Calculated properties

We ran a mean-field microkinetic model on optB88-vdW//rev-vdW-DF2 (worse than guessing on published processes) on Cu deposited on Cu(111) by thermal ALD, precursor Cu(hfac)(cod), co-reactant H₂O₂ (doses: 10 Pa for 2 s then 100 Pa for 10 s, with 5 s purges, cod: 1,5-cyclooctadiene, hfac: hexafluoroacetylacetonate) (remark: this model missed its lab check; the precursor already loosens a ligand as it lands; the model has no sink for the precursor's carbon, so any that stays limits growth; saturation is unsure, as dense layers rebuild the surface; self-limited growth) and found that its net Cu growth per cycle at 200 °C is 1.8 atoms/nm², its net Cu growth per cycle at 300 °C is 2.3 atoms/nm² and its net Cu growth per cycle at 400 °C is 2.2 atoms/nm².
We ran a mean-field microkinetic model on r²SCAN+rVV10//rev-vdW-DF2 (worse than guessing on published processes) on thermal ALD of CuAl2 on Al-terminated θ-CuAl2(001) from [Cu(Me-amd)]2, then Al(CH3)2Cl, then H2 (doses: 10 Pa for 2 s then 100 Pa for 10 s then 100 Pa for 10 s, with 5 s purges, Me-amd: N,N'-dimethylacetamidinate) (remark: this model missed its lab check; growth from the precursor alone may be false; the precursor already loosens a ligand as it lands; the model has no sink for the precursor's carbon, so any that stays limits growth; saturation is unsure, as dense layers rebuild the surface; the cycles deposit an excess of the co-reactant's metal, off the film's composition, with solid AlN favoured; the co-reactant alone keeps depositing its own metal; not yet steady) and found that its net Cu growth per cycle at 400 °C is 0.20 atoms/nm².